compound	space group	theory	volume [Å³ per atom]
orthorhombic Pt₂MoTi	Pmma, No. 51	r2SCAN meta-GGA	15.4